Calculated properties

crystal & theory & remark & result \\
\hline
Al(CH3)I2* decomposition to AlI2* + CH3* on an Al-terminated γ-TiAl(110) slab & RPBE//rev-vdW-DF2 & - & activation energy (Ea) relative to the adsorbed reactant state 0.30 eV; transition-state level on the energy profile, with the gas-phase reactant as zero -0.70 eV \\
elementary step cyclo[C(CH2)CHCHCHCH]* → cyclo[C(CH)CHCHCHCH]* + H* on the Ir(111) surface & optB88-vdW//rev-vdW-DF2 & the same calculation in rev-vdW-DF2 missed its lab check & activation energy (Ea) relative to the adsorbed reactant state 1.21 eV; transition-state level on the energy profile, with the gas-phase reactant as zero -2.30 eV \\
dissociation of adsorbed cyclo[C(C(CH)(CH3))CCHC(CH3)(O)CHCH] into cyclo[C(C(C)(CH3))CCHC(CH3)(O)CHCH]* and H* on Ru(10-11) & rev-vdW-DF2 & this method missed its lab check & activation energy (Ea) relative to the adsorbed reactant state 0.58 eV \\
the reaction Ti(NH3)Cl3* → Ti(NH3)Cl2* + Cl* on N/Ti-terminated TiN(100) & r2SCAN+rVV10//rev-vdW-DF2 & the same calculation in rev-vdW-DF2 missed its lab check & activation energy (Ea) relative to the adsorbed reactant state 0.83 eV \\
the reaction Si(CH3)3(OC(CH3)(CHC(CH3)(O)))* → Si(CH3)2(OC(CH3)(CHC(CH3)(O)))* + CH3* on Mo(110) & rev-vdW-DF2 & this method missed its lab check; it probably has a faster way to split; only an estimate, as no saddle converged & activation energy (Ea) relative to the adsorbed reactant state 0.31 eV; transition-state level on the energy profile, with the gas-phase reactant as zero -3.07 eV \\
bond scission in SiCl2F* yielding SiCl2* + F* on hexagonal MoSi2(10-11) terminated by Si atoms & r2SCAN+rVV10//rev-vdW-DF2 & the same calculation in rev-vdW-DF2 missed its lab check & activation energy (Ea) relative to the adsorbed reactant state 0.04 eV \\
CCHCHCO(ads) → CCHCHC(ads) + O(ads) on the Ni(111) surface & RPBE//rev-vdW-DF2 & - & activation energy (Ea) relative to the adsorbed reactant state 1.24 eV \\
the reaction HCN* → CN* + H* on Si-terminated Mo5Si3(110) & r2SCAN+rVV10//rev-vdW-DF2 & the same calculation in rev-vdW-DF2 missed its lab check; a much lower path may exist & activation energy (Ea) relative to the adsorbed reactant state 1.09 eV; transition-state level on the energy profile, with the gas-phase reactant as zero -0.68 eV \\